orthorhombic Ba3Rh2Sn2 (Pbcm, No. 57) by r2SCAN → DOS at the Fermi level (SOC included) 0.56 per eV per atom
tetragonal Pt9Sn2Ge (P4/mmm, No. 123) by r2SCAN → DOS at the Fermi level (SOC included) 0.39 per eV per atom
Y2Au3Zn4Ga (P-4m2) by r2SCAN → DOS at the Fermi level (SOC included) 0.43 per eV per atom
monoclinic La8Co3Pt2 (C2/m, No. 12) by r2SCAN → DOS at the Fermi level (SOC included) 0.70 per eV per atom, E_coh (SOC) 4.54 eV atom⁻¹
tetragonal Ni2RhPt3 (P4/mmm, No. 123) by r2SCAN → DOS at the Fermi level (SOC included) 1.06 per eV per atom, E_coh (SOC) 5.06 eV atom⁻¹
tetragonal Mn2Ir5GeB2 (P4/mbm, No. 127) by r2SCAN → DOS at the Fermi level (SOC included) 0.16 per eV per atom
Hf2Pd2Au (Cmcm) by r2SCAN → DOS at the Fermi level (SOC included) 0.50 per eV per atom
tetragonal MnRh2Ir (I-4m2, No. 119) by r2SCAN → DOS at the Fermi level (SOC included) 1.02 per eV per atom, E_coh (SOC) 5.27 eV atom⁻¹
tetragonal HfRu3Al2 (P4/mmm, No. 123) by r2SCAN → DOS at the Fermi level (SOC included) 0.67 per eV per atom, E_coh (SOC) 6.00 eV atom⁻¹
tetragonal Pd2AuBi2 (P4/mbm, No. 127) by r2SCAN → DOS at the Fermi level (SOC included) 0.43 per eV per atom
orthorhombic Ca2PtSi3 (Fmmm, No. 69) by r2SCAN → DOS at the Fermi level (SOC included) 0.34 per eV per atom, E_coh (SOC) 4.71 eV atom⁻¹
Pt2O3F2 (P-1) by r2SCAN → DOS at the Fermi level (SOC included) 0.16 per eV per atom, E_coh (SOC) 3.80 eV atom⁻¹
monoclinic Au6GaGe2 (C2/m, No. 12) by r2SCAN → DOS at the Fermi level (SOC included) 0.38 per eV per atom
orthorhombic La3Pt2Ge3 (Cmcm, No. 63) by r2SCAN → DOS at the Fermi level (SOC included) 0.29 per eV per atom
rhombohedral TaNb2C2 (R-3m, No. 166) by r2SCAN → DOS at the Fermi level (SOC included) 0.31 per eV per atom, E_coh (SOC) 7.74 eV atom⁻¹
orthorhombic SrAuIn2 (Cmcm, No. 63) by r2SCAN → DOS at the Fermi level (SOC included) 0.32 per eV per atom